Simulation summary

formula & symmetry & case & functional & result \\
\hline
vanadium tungsten molybdenum oxide V$_{2}$W$_{8}$Mo$_{2}$O$_{35}$ & #2 & (001) surface & band alignment in G0W0 (on r2SCAN's bands) & quasiparticle ionisation energy (IE) from G_0W_0 9.28 eV; G0W0 electron affinity of the most stable surface 6.81 eV \\
potassium aluminum telluride KAlTe$_{2}$ & #43 & (010) surface, against: water & band alignment in G0W0 (on r2SCAN's bands) & quasiparticle ionisation energy (IE) from G_0W_0 6.11 eV; electron affinity χ at the G_0W_0 level 2.45 eV; G0W0 driving force for photocatalytic hydrogen evolution at pH 7 1.58 eV; O₂/H₂O redox energy at pH 7 relative to the G0W0 quasiparticle VBM 0.85 eV; limiting driving force for water splitting at pH 7 on the most stable surface (G0W0) 0.85 eV \\